Computed values

Formula & Symmetry & Theory & Result \\
\hline
monoclinic VPbCsS4 & P21/m & r2SCAN+rVV10 shifted to the HSE06 gap & long-wavelength index of refraction 2.48; ε_inf 6.14; index of refraction n for 589 nm light 2.75; birefringence Δn at long wavelengths 0.215; 589 nm birefringence 0.363; energy at which direct absorption first reaches 1 per micrometre 2.65 eV \\
AgPbInF6 & P42nm & r2SCAN shifted to the HSE06 gap & long-wavelength index of refraction 1.61; ε_inf 2.58; index of refraction n for 589 nm light 1.63; birefringence Δn at long wavelengths 0.031; 589 nm birefringence 0.033; νd 40 \\
trigonal Ga4K2O7 & P-31m & r2SCAN shifted to the HSE06 gap & long-wavelength index of refraction 1.80; ε_inf 3.25; index of refraction n for 589 nm light 1.83; birefringence Δn at long wavelengths 0.031; 589 nm birefringence 0.033; νd 46 \\
monoclinic Rh2RbCs3O6 & C2/m & r2SCAN+rVV10 shifted to the HSE06 gap & long-wavelength index of refraction 1.88; ε_inf 3.54; index of refraction n for 589 nm light 2.09; birefringence Δn at long wavelengths 0.342; 589 nm birefringence 1.195; energy at which direct absorption first reaches 1 per micrometre 2.04 eV \\
tetragonal EuFr2Br4 & I4/mmm & r2SCAN+rVV10 shifted to the HSE06 gap & long-wavelength index of refraction 1.66; ε_inf 2.77; index of refraction n for 589 nm light 1.70; birefringence Δn at long wavelengths 0.006; 589 nm birefringence 0.015; energy at which direct absorption first reaches 1 per micrometre 3.02 eV \\
tetragonal TcCs2Br5F & I4mm & r2SCAN+rVV10 shifted to the HSE06 gap & long-wavelength index of refraction 1.93; ε_inf 3.71; index of refraction n for 589 nm light 2.02; birefringence Δn at long wavelengths 0.123; 589 nm birefringence 0.167; νd 11 \\
monoclinic LaTiP2O8 & C2 & r2SCAN+U shifted to the HSE06 gap & long-wavelength index of refraction 1.75; ε_inf 3.08; index of refraction n for 589 nm light 1.78; birefringence Δn at long wavelengths 0.068; 589 nm birefringence 0.075; νd 47 \\
rhombohedral SnMgBi2O6 & R3 & r2SCAN shifted to the HSE06 gap & long-wavelength index of refraction 2.22; ε_inf 4.95; index of refraction n for 589 nm light 2.30; birefringence Δn at long wavelengths 0.040; 589 nm birefringence 0.052; νd 22 \\
rhombohedral PuNd6O12 & R-3 & r2SCAN shifted to the HSE06 gap & long-wavelength index of refraction 2.03; ε_inf 4.11; index of refraction n for 589 nm light 2.08; birefringence Δn at long wavelengths 0.049; 589 nm birefringence 0.056; energy at which direct absorption first reaches 1 per micrometre 3.34 eV \\
trigonal Co2Ac3NaO9 & P321 & r2SCAN+U shifted to the HSE06 gap & long-wavelength index of refraction 2.45; ε_inf 6.00; index of refraction n for 589 nm light 2.71; birefringence Δn at long wavelengths 0.022; 589 nm birefringence 0.028; energy at which direct absorption first reaches 1 per micrometre 2.65 eV \\
KCuTe & P63/mmc & r2SCAN+rVV10 shifted to the HSE06 gap & long-wavelength index of refraction 2.48; ε_inf 6.16; index of refraction n for 589 nm light 2.83; birefringence Δn at long wavelengths 0.543; 589 nm birefringence 0.874; energy at which direct absorption first reaches 1 per micrometre 1.77 eV \\
hexagonal Cs2Mo3O12Se & P63 & r2SCAN shifted to the HSE06 gap & long-wavelength index of refraction 2.08; ε_inf 4.33; index of refraction n for 589 nm light 2.16; birefringence Δn at long wavelengths 0.050; 589 nm birefringence 0.064; νd 19 \\
tetragonal HgFr2F5 & P4/mmm & r2SCAN shifted to the HSE06 gap & long-wavelength index of refraction 1.63; ε_inf 2.65; index of refraction n for 589 nm light 1.73; birefringence Δn at long wavelengths 0.163; 589 nm birefringence 0.291; energy at which direct absorption first reaches 1 per micrometre 2.22 eV \\
C14H8Br2N2O2Re & P-1 & r2SCAN+rVV10 shifted to the HSE06 gap & long-wavelength index of refraction 2.06; ε_inf 4.22; index of refraction n for 589 nm light 2.18; birefringence Δn at long wavelengths 0.377; 589 nm birefringence 0.570; energy at which direct absorption first reaches 1 per micrometre 1.42 eV \\
monoclinic AgTlKCl3 & P21/m & r2SCAN+rVV10 shifted to the HSE06 gap & long-wavelength index of refraction 1.84; ε_inf 3.40; index of refraction n for 589 nm light 1.89; birefringence Δn at long wavelengths 0.028; 589 nm birefringence 0.039; νd 22 \\
Mg2TaWO6 & R3 & r2SCAN+U shifted to the HSE06 gap & long-wavelength index of refraction 2.21; ε_inf 4.90; index of refraction n for 589 nm light 2.46; birefringence Δn at long wavelengths 0.020; 589 nm birefringence 0.036; energy at which direct absorption first reaches 1 per micrometre 2.41 eV \\
monoclinic Y2BrCl2 & C2/m & r2SCAN+rVV10 shifted to the HSE06 gap & long-wavelength index of refraction 2.73; ε_inf 7.47; index of refraction n for 589 nm light 2.37; birefringence Δn at long wavelengths 0.211; 589 nm birefringence 1.007; energy at which direct absorption first reaches 1 per micrometre 1.34 eV \\
orthorhombic Al3LaCaO7 & Cmm2 & r2SCAN shifted to the HSE06 gap & long-wavelength index of refraction 1.73; ε_inf 3.00; index of refraction n for 589 nm light 1.75; birefringence Δn at long wavelengths 0.028; 589 nm birefringence 0.029; νd 52 \\
orthorhombic Cs4BrCl3 & Cmmm & r2SCAN+rVV10 shifted to the HSE06 gap & long-wavelength index of refraction 1.59; ε_inf 2.53; index of refraction n for 589 nm light 1.61; birefringence Δn at long wavelengths 0.000; 589 nm birefringence 0.001; νd 45 \\
CaCu3(P2O7)2 & P21/c & r2SCAN shifted to the HSE06 gap & long-wavelength index of refraction 1.71; ε_inf 2.91; index of refraction n for 589 nm light 1.73; birefringence Δn at long wavelengths 0.055; 589 nm birefringence 0.061; νd 38 \\
cubic PbCs2GeCl6 & Fm-3m & r2SCAN+rVV10 shifted to the HSE06 gap & long-wavelength index of refraction 2.10; ε_inf 4.41; index of refraction n for 589 nm light 2.39; energy at which direct absorption first reaches 1 per micrometre 1.97 eV; computed absorption edge offset above Eg 0.02 eV; energy at which direct absorption first reaches 10 per micrometre 2.89 eV \\
monoclinic WLu2O6 & C2/c & r2SCAN shifted to the HSE06 gap & long-wavelength index of refraction 2.10; ε_inf 4.41; index of refraction n for 589 nm light 2.14; birefringence Δn at long wavelengths 0.087; 589 nm birefringence 0.097; νd 34 \\
tetragonal In2Sr3F12 & P4/mbm & r2SCAN shifted to the HSE06 gap & long-wavelength index of refraction 1.52; ε_inf 2.31; index of refraction n for 589 nm light 1.53; birefringence Δn at long wavelengths 0.011; 589 nm birefringence 0.011; νd 93 \\
hexagonal Bi2K4RbCs & P-6m2 & r2SCAN+rVV10 shifted to the HSE06 gap & long-wavelength index of refraction 2.91; ε_inf 8.49; index of refraction n for 589 nm light 2.60; birefringence Δn at long wavelengths 0.344; 589 nm birefringence 0.567; energy at which direct absorption first reaches 1 per micrometre 0.47 eV \\